{"compound": "Gd5ScTeO12", "space_group": "P1, #1", "method": "DFT (r2SCAN)", "volume [Å³ per atom]": 13.8}
{"compound": "YScIn2N4", "space_group": "P4mm, #99", "method": "LC-ωPBE", "remark": "without LO-TO splitting", "highest zone-center phonon frequency [cm⁻¹]": 682}